## 4H-SiC (space group P63mc), interstitial Ru, net spin 1 μB at charge -1 and 0 μB at charge -2
HSE results
offset ΔQ of the potential energy curve minima for charge states -1 and -2: 2.88 amu^½ Å
maximum displacement of any atom between the q = -1 and q = -2 geometries: 0.32 Å

## As-substituted diamond (Fd-3m, As/(As+C) = 0.781%, As content 1.4×10²¹ cm⁻³), periodic neutral impurities, r2SCAN lattice of the undoped host, spin-orbit coupling neglected
r²SCAN results
remark: the same calculation in HSE06 missed its lab check
computed doped-minus-undoped band gap difference using the host-like band edges: -0.128 eV

## bare AlN(10-10), etch step CF3I(g) → CF2 (on 1 Al) + F (on 1 Al) + I (on 1 Al), where the CF2 is held only through its F, with no bond from its C to the surface (CF3I breaking its C-I bond), 0.93 nm² cell
transition-state theory on rev-vdW-DF2//r2SCAN+rVV10 results
remark: not checked against measurements
log10 of the rate of passage through the TS in s⁻¹ per free site from the gas-phase reactant at 1 Torr and 250 °C: 2.5
log10 of the rate of passage through the TS in s⁻¹ per free site from the gas-phase reactant at 1 Torr and 600 °C: 2.2
common logarithm of the rate coefficient in s⁻¹ for crossing the barrier from the adsorbed state at 25 °C: -2.9
common logarithm of the rate coefficient in s⁻¹ for crossing the barrier from the adsorbed state at 250 °C: 3.8
common logarithm of the rate coefficient in s⁻¹ for crossing the barrier from the adsorbed state at 600 °C: 7.3

## non-crystalline In–Ga–Zn oxide with [In]:[Ga]:[Zn] = 4:2:3, O atom (bonded to 2 In and 1 Ga; 2.74 Å from the defect) at an O vacancy with one H 3.4 Å away (charge -1; as H on metal; the missing O was bonded to 1 In, 1 Ga and 2 Zn; the metals nearest to the vacant site are In at 1.4 Å, In at 2.1 Å, In at 2.1 Å, Zn at 3.0 Å and Ga at 3.4 Å)
HSE06 on r2SCAN geometries results
remark: such values missed their lab check; a learned potential made the glass; metals trap two of the electrons, and in HSE06 such forms are almost never as stable as charge +1
¹⁷O quadrupolar coupling constant C_Q: 5.04 MHz

## GaAs, B-vacancy pair (BGa–VGa), charge -2, spin 1/2, about Cs symmetry, nucleus: B with 4 As at 2.13 to 2.16 Å, part of the defect, 2.13 Å from the atom with the most spin
HSE results
remark: in a test radical the isotropic part was over 25% off the all-electron value
a_iso(¹¹B): -8.57 MHz
axial part b of the boron-11 hyperfine tensor (where A∥ = a + 2b): 1.33 MHz

## α-SiO₂(10-10) quartz with 7.6 vicinal Si–OH per nm², reaction O-H* + SiH3(NiPr2) → O-SiH3* + HNiPr2 (first ligand exchange), surface cell area 1.31 nm²
ωB97M-V//r2SCAN+rVV10 with a CCSD(T) cluster correction results
remark: r2SCAN+rVV10 missed its lab check on barriers
forward barrier, highest climb from a minimum to a saddle point: 0.16 eV
ΔE‡ measured from the infinitely separated reactants: -0.59 eV
reverse activation barrier measured from the adsorbed final state: 0.49 eV
overall energy barrier including desorption (largest rise from any state to a later one): 0.38 eV

## reaction Ir(cod)(Cp)* → Ir(cyclo[CCH2CH2CHCHCH2CH2CH])(Cp)* + H* on Ir(211) precovered with 7.7 O per nm², 1.82 nm² cell, cod: 1,5-cyclooctadiene
harmonic transition-state theory on RPBE//rev-vdW-DF2 results
remark: the barrier may be too high, as the path starts above the reactants' lowest state; the barrier may be too low, as DFT didn't follow the whole path; DFT didn't follow the whole path; may be too fast, as any rise to the separated fragments isn't counted
log₁₀ of the forward rate constant kf (s⁻¹) at 200 °C: -8.2
log₁₀ of the forward rate constant kf (s⁻¹) at 300 °C: -4.6
log₁₀ of the forward rate constant kf (s⁻¹) at 400 °C: -2.0

## Si, As-Se pair (AsSi–SeSi), minimum-energy configuration at every charge state
HSE results
hydrostatic strain-induced shift in formation energy for charge state q = +1 at ΔV/V = -1.5%, with EF at the valence band maximum: 77 meV
hydrostatic strain-induced shift in formation energy for charge state q = +1 at ΔV/V = +1.5%, with EF at the valence band maximum: -79 meV
E_f(ε) − E_f(0) for charge state q = +1 with EF at the VBM, biaxial strain ε = -2% in the (001) plane, most favorable orientation: 197 meV
E_f(ε) − E_f(0) for charge state q = +1 with EF at the VBM, biaxial strain ε = +2% in the (001) plane, most favorable orientation: 10 meV
formation enthalpy change of the defect in charge state +1 with uniaxial loading along [110] to -1% strain, preferred orientation, Fermi energy at the valence-band edge: 56 meV
formation enthalpy change of the defect in charge state +1 with uniaxial loading along [110] to +1% strain, preferred orientation, Fermi energy at the valence-band edge: -42 meV

## interstitial B at the Σ5 (310)[001] symmetric tilt grain boundary in CsCl-type NiAl, 1 B atom per 0.52 nm² of GB, loaded normal to the GB at 0 K, lateral dimensions fixed, 112-site bicrystal, minimum width 5.7 Å, GB spacing 13 Å, strain relative to the clean bicrystal length, tension positive
GGA-PBEsol results
remark: not fully relaxed
σn at ε = 18.75%: 15.2 GPa
σn at ε = 19.5%: 14.8 GPa
σn at ε = 21%: 15.3 GPa

## single Pb atom adsorbed on Ni(111)
transition-state theory on RPBE results
remark: the same calculation in r2SCAN+rVV10 missed its lab check on barriers; only a scale, as the barrier is under 3 kT
hopping rate per path in the easiest direction at 25 °C: 1.5e+11 s⁻¹
hopping rate per path in the easiest direction at 100 °C: 2e+11 s⁻¹
hopping rate per path in the easiest direction at 250 °C: 2.8e+11 s⁻¹
hopping rate per path in the easiest direction at 400 °C: 3.5e+11 s⁻¹

## reaction Rh(Me-amd)(CO)2(g) → Rh(s) + CH3NC(CH3)NCH2(g) + 2 CO(g) + 1/2 H2(g), Me-amd: N,N'-dimethylacetamidinate
rev-vdW-DF2 results
remark: this method missed its lab check, putting depositions too far uphill
reaction energy (electronic): 2.49 eV
Gibbs free energy change at 200 °C for gaseous reactants and products each at 1 bar: 0.56 eV
Gibbs free energy change at 300 °C for gaseous reactants and products each at 1 bar: 0.22 eV
Gibbs free energy change at 400 °C for gaseous reactants and products each at 1 bar: -0.12 eV

## gas-phase dissociation Zr(NHtBu)(OMe)3 → Zr(NHtBu)(OMe)2 + OCH3
ωB97M-V//ωB97X-D3(BJ) results
remark: not checked against measurements
dissociation energy at 0 K: 4.84 eV